Computed values

- Sc4InN3 [P63/mmc]: r²SCAN reflectance trough wavelength 440 nm, reflectance at the dip 26 %
- W2FePt [P4/mmm, #123]: r²SCAN ρ × λ (worst axis) 15.5 ×10⁻¹⁶ Ω m²